Computed values

With r²SCAN ΔSCF on HSE06 geometries, we obtain for an added S atom (bonded to 1 Si at 2.13 Å, 1 Ga at 2.31 Å and 1 In at 2.60 Å; 0.7 Å into the amorphous InGaZnO4 from the interface) at an O vacancy with added S (charge 0; 0.7 Å into the amorphous InGaZnO4 from the interface) in a stack of bilayer of a-SiO₂ on top of a-InGaZnO₄ (remark: atoms' shifts narrowly missed their lab check; one small model of the interface) a S 2p3/2 core-level binding energy referenced to the a-InGaZnO₄ VBM (calibrated against one experimental line) of 159.66 eV.
With HSE, we obtain for interstitial H near the interface of amorphous Al2O3 on amorphous Si3N4 (0.5 Å into the amorphous Al2O3 from interface 2, bonded to 1 O at charge +1, bonded to 2 Al at charge -1) (remark: one site in one model; its depth differs with its charge; this method missed its lab check) a +1/-1 trap level above the valence band edge of amorphous Si₃N₄ of 1.81 eV, a CTL (+1/-1) depth below the a-Si₃N₄ CBM of 2.64 eV, a +1/-1 trap level above the valence band edge of amorphous Al₂O₃ of 3.97 eV and a CTL (+1/-1) depth below the a-Al₂O₃ CBM of 1.47 eV.
With rev-vdW-DF2, we obtain for the reaction Rh(EtCp)(chd)* → Rh(cyclo[CH2CHCHCHCHCH])(EtCp)* + H* on Rh(111) precovered with 5.7 NH per nm² (1.57 nm² cell, chd: 1,3-cyclohexadiene) (remark: this method missed its lab check on clean surfaces' barriers) an E_TS − E_IS, with the adsorbed reactant as initial state of 1.31 eV and an apparent activation energy relative to the gas-phase reactant of 0.31 eV.
Calculations on a single manganese adatom at the B-type step edge, with its triangular microfacet, on osmium (0001) with transition-state theory on PBEsol with r²SCAN+rVV10's prefactor (remark: the same calculation in r2SCAN+rVV10 missed its lab check on barriers) yield a downhill hop rate across the step edge, per path, 25 °C of 780 s⁻¹, a downhill hop rate across the step edge, per path, 100 °C of 64000 s⁻¹, a downhill hop rate across the step edge, per path, 250 °C of 9.8e+06 s⁻¹ and a downhill hop rate across the step edge, per path, 400 °C of 1.6e+08 s⁻¹.